DFT results

## (11-20)-oriented wurtzite gallium monophosphide surface, 5.7 Å thick film
HSE06@PBE results
IP: 6.11 eV
measured: GaP (F-43m): ionisation energy 6 eV (approximate)

## tetragonal tin(IV) oxide (SnO2) [#87], (100) facet, 5.3 Å thick film
PBEsol results
surface energy: 0.96 J m-2

## NbMoTe4 [P-6m2], neutral Mo interstitial, 24-atom cell
r2SCAN+SOC results
remark: doubtful
electronic density of states near the Fermi level (within about 0.4 eV): 0.324 states/eV per atom

## monoclinic AlIn3Ga2Te4S4 [#6], V_{Te}× (next to 2 Al, 1 Ga and 1 In), 28-atom simulation cell
PBE results
remark: doubtful: the average over energy may be far from the value at the Fermi level itself, and can even change the other way
electronic density of states near the Fermi level (within about 0.4 eV): 0.112 states/eV per atom

## (101)-oriented tetragonal BaRu2P2 surface [#139], 7.6 Å thick film
MACE-MPA-0 (machine-learned potential) results
surface energy: 1.28 J m-2

## monoclinic ordered Ge0.1Si0.9 [#8], V_{Si}× (site 5 of 9), supercell size: 30 atoms, chemical potential limit: Si-rich
LDA results
remark: doubtful: it includes the strain energy of another functional's geometry
E_f: 3.73 eV

## orthorhombic CoNiRuSi6 [#44]
TPSS results
calculated Eg: 0.00 eV

## monoclinic zinc monosulfide (ZnS) [#8], P_{S} (site 1 of 5), sublattice concentration 1/15
TPSS results
remark: doubtful: it includes the strain energy of another functional's geometry
substitution energy: 2.38 eV

## monoclinic SbNbTe4 [#10], Sn_{Nb}, sublattice concentration 1/4
PBEsol results
electronic density of states near the Fermi level (within about 0.4 eV): 0.515 states/eV per atom

## (100)-oriented MnP-type iridium monosilicide surface [#62], 8.4 Å thick film
PBE results
average nearest-neighbor distance ⟨dNN⟩: 2.389 Å
slab thickness between the outermost nuclei: 7.292 Å
shortest nearest-neighbor distance: 2.358 Å

## (100)-oriented tetragonal Co2NiSi6 surface [#139], 5.7 Å thick film
PBE results
work function: 4.86 eV

## monoclinic ScInSi2O7 [#5], Zn_{In}, sublattice concentration 1/4
r²SCAN results
total spin moment ms of the cell: 1 μB
maximum local spin moment: 0.140 μB

## (110)-oriented tetragonal WSiO4 surface [#109], 4.3 Å thick film
r²SCAN results
electron affinity (EA): 5.08 eV

## tetragonal manganese selenogallate (MnGa2Se4) [#121]
PBE results
a-axis lattice constant: 5.532 Å
unit cell dimension c: 11.67 Å

## (111)-oriented bcc elemental iron surface, 14.6 Å thick film
PBE results
calculated Eg: 0.00 eV
measured: bulk Fe (Im-3m): band gap 0 eV (a metal, no gap)

## (100)-oriented tetragonal ordered Sn0.5Si0.5O2 surface [#113], 6.7 Å thick film
PBE results
remark: doubtful: it includes the strain energy of another functional's geometry
surface energy: 0.91 J m-2

## CrB-type calcium monosilicide [#63]
PBE results
electronic density of states near the Fermi level (within about 0.4 eV): 0.415 states/eV per atom

## monoclinic GeSi2N4 [#9], B_{Si} (site 2 of 2), doped with 25% boron
PBEsol results
a-axis lattice constant: 6.394 Å
unit-cell edge length b: 9.239 Å
unit cell dimension c: 5.602 Å
mean dopant–neighbour distance over the 4 closest atoms: 1.606 Å
atomic volume change ΔΩ/Ω0: -5.087 %

## trigonal In2GaTe3 [#164], V_{In}×, 24-atom simulation cell
PBEsol results
electronic density of states near the Fermi level (within about 0.4 eV): 0.341 states/eV per atom

## tetragonal Li4SrSe2I2 [#123], Te_{I} (4-fold site), sublattice concentration 1/8
RPBE+D3 results
calculated widest band gap in the vicinity of the Fermi level: 2.160 eV
calculated occupied-unoccupied gap: 0.168 eV

## TaVP2 [C2], Fe substituting for V (site 2 of 2), 16.7% Fe
r²SCAN results
total spin moment ms of the cell: 3.007 μB
maximum local spin moment: 2.751 μB

## tetragonal WMoGe2Si2 [#99], vanadium substitutional on W, sublattice concentration 1/4
AM05 results
remark: doubtful: it includes the strain energy of another functional's geometry
substitution energy: -0.56 eV

## trigonal Ta2NbWC4 [#156], Bi_{Ta} (site 2 of 2), sublattice concentration 1/8
PBEsol results
electronic density of states near the Fermi level (within about 0.4 eV): 0.273 states/eV per atom

## tetragonal Hf2GeSiO8 [#82], O_{i}×, 24-atom cell, μi = μi(pure element)
SCAN results
remark: doubtful: it includes the strain energy of another functional's geometry
E_f: 2.50 eV

## orthorhombic plumbous bromide (PbBr2) [#62], ultrathin sheet, 2 layers thick
LDA results
energy of cleavage: 0.18 J m-2

## orthorhombic ZrPtSi2 [#51], V_{Zr}×, 32-atom cell, μi = μi(pure element)
LDA results
E_f: 3.08 eV

## (10-10)-oriented trigonal Sc2InGaO6 surface [#164], 5.8 Å thick film
rSCAN results
electron affinity (EA): 4.39 eV

## tetragonal lithium aluminium oxide (LiAlO2) [#92], (001) facet, 6.3 Å thick film
PW91 results
electron affinity (EA): 2.51 eV

## alpha-Al2O3 [R-3c], (10-11) surface, 6.0 Å film
r2SCAN+D3(BJ) results
calculated Eg: 6.05 eV
measured: bulk Al2O3 (α, R-3c): band gap 8.7 eV (single crystal)

## orthorhombic Li2Ga [#63], V_{Li}× (14-fold site), 36-atom simulation cell
r²SCAN results
average outward displacement of the defect's nearest neighbors: -0.138 Å
maximum atomic displacement in the host lattice: 0.731 Å

## CuAu-ordered In0.5Ga0.5P
PBEsol results
a-axis lattice constant: 3.990 Å
unit cell dimension c: 5.689 Å

## rhombohedral ordered AlP0.4As0.6 [#160]
PBEsol0 results
calculated widest band gap in the vicinity of the Fermi level: 2.630 eV
calculated occupied-unoccupied gap: 2.630 eV